DFT results

We ran r2SCAN+U on Fe3Ti(PO4)6 in R3 and found that its average volume of iron atoms by Bader partitioning is 7.4 Å^3, its average volume of titanium atoms by Bader partitioning is 6.7 Å^3, its average volume of phosphorus atoms by Bader partitioning is 2.8 Å^3 and its average volume of oxygen atoms by Bader partitioning is 16.4 Å^3. When TiNi4Rh in F-43m is calculated with r2SCAN meta-GGA, the volume-specific absorption cross-section σ_abs/V of a small sphere in H₂O (400–700 nm) is 9.4 μm²/μm³ and the volume-specific absorption cross-section σ_abs/V of a small sphere in H₂O (700–1350 nm) is 3.2 μm²/μm³. When Fe4Ir2GaSi in P-4m2 is calculated with r2SCAN meta-GGA, the V/N is 12.6 Å³ per atom. When Sr2Pd4SnAs3 in P-4m2 is calculated with r2SCAN meta-GGA, the 4s orbital population per As atom (occupied states) is 1.7, the normalized first moment of the occupied As 4s projected density of states about E_F is -11.33 eV, the 4p orbital population per As atom (occupied states) is 3.8 and the normalized first moment of the occupied As 4p projected density of states about E_F is -3.50 eV.